[HSE06 + SOC] AlAs/GaAs0.9375Sb0.0625 on AlAs(001): conduction band offset ΔEc (positive if lower in the first layer) = -0.179 eV, valence band offset ΔEv (positive if lower in the second layer) = -0.696 eV, calculated energy gap of the first layer = 1.992 eV, calculated energy gap of the second layer = 1.117 eV
[DFT (r2SCAN)] Mg in place of Ge or Si at the interface of Ge on Si(110), 1.59×10¹⁴ per cm²: energy change on moving the impurity from the main interface site to a substitutional site in the silicon interior = 0.99 eV, energy of an interstitial in Si away from the interface, relative to the main interface site = 0.94 eV, energy on the substitutional site in the fifth atomic layer of Si relative to the main interface site = 0.97 eV, dopant energy on the Si lattice site in the third Si atomic layer from the interface, relative to the primary interface site = 0.92 eV, ΔE (substituting for Si in Si atomic layer 2, relative to the main interface site) = 0.89 eV, substitutional impurity energy in the first atomic plane of silicon, referenced to the principal interfacial site = 0.64 eV
[r2SCAN+rVV10] film of Pt2Si (101) on Pa (101): separation work = 3.60 J/m², shortest distance across the interface = 2.67 Å, interfacial contact potential = 1.41 eV
[hybrid DFT (HSE06)] Pt substituting for Ti at the TiSi(010)/Si(110) interface, impurity sheet density 1.59×10¹⁴ cm⁻² (remark: another sort of site lies lower; a nearly equal site gives another shift; the contact is strongly strained; an idealized interface; the same calculation in r2SCAN failed its lab check): E_seg (relative to bulk TiSi) = -0.95 eV
[DFT (r2SCAN)] diamond (111)–PtSn interface: interfacial energy per unit area (γ_int) = 3.60 J/m²
[r2SCAN+rVV10] film of Si (100) on SrBr2 (001): separation work = 0.69 J/m², shortest distance across the interface = 2.48 Å, interface dipole = 0.86 eV
[r2SCAN with HSE06 band edges] GaAs (001)–Pd interface (remark: this method failed a lab check: a barrier's change between two contacts on one III–V crystal; this method failed a lab check: a barrier's change between two nitrides or other such compounds on Si or Ge): ΦBn = 0.72 eV, ΦBp = 0.51 eV; vs experiment: Pd on GaAs: Schottky barrier for electrons 0.93 eV (film, 1e+16 carriers per cm³, MOCVD-grown GaAs, metal deposited in UHV, I-V), Schottky barrier for holes 0.48 eV (single crystal, (100) face, thin native oxide at interface, IV)
[r2SCAN+rVV10] film of Tl (10-10) on Si3Ge (210) [diamond structure (310)] (remark: this method failed a lab check: work of separation): separation work = 1.36 J/m²
[DFT (r2SCAN)] thallium occupying the silicon site at the interface of GaP grown on (001)-oriented silicon, impurity sheet density 0.84×10¹⁴ cm⁻²: impurity energy at the interface relative to the Si interior = -0.70 eV
[r2SCAN+rVV10] Ir (111) deposited on V-ended A15-type V3Si (001) (remark: this method failed its lab check): ideal work of separation (W_sep) = 4.90 J/m², W_adh (upper limit 2 × metal surface energy) = 4.90 J/m², equilibrium wetting angle θeq = 47 °
[r2SCAN+rVV10] P63/mmc Ti2AlC(0001) on P-6m2 WN(0001): separation work = 6.17 J/m², shortest distance across the interface = 1.97 Å, interfacial contact potential = -2.38 eV
[r2SCAN+rVV10 with HSE06 band edges] Ag5SbS4 (010) on top of AlSb (111)B: valence band offset ΔEv (positive if lower in the substrate) = -0.19 eV, conduction band offset ΔEc (positive if lower in the substrate) = -0.26 eV
[r2SCAN+rVV10 with HSE06 band edges] Ag2ZnSnS4 (001) on top of Sr2ZnN2 (001): valence band offset ΔEv (positive if lower in the substrate) = -1.16 eV, conduction band offset ΔEc (positive if lower in the substrate) = -1.45 eV
[r2SCAN+rVV10 with HSE06 band edges] InP (110) on top of CdSnP2 (110) (remark: not checked against measurements): valence band offset ΔEv (positive if lower in the substrate) = -0.04 eV, conduction band offset ΔEc (positive if lower in the substrate) = 0.15 eV
[r2SCAN+rVV10 with HSE06 band edges] NiAl (111) on Zn3Mo2O9 (001) (remark: this method failed a lab check: a barrier's change between two metals on one substrate): ΦBn = 1.18 eV, ΦBp = 3.23 eV
[r2SCAN+rVV10] SnS/CdI2 van der Waals heterostructure: adhesion energy = 12.83 meV/Å², d_interlayer = 3.618 Å, interface dipole = 0.096 eV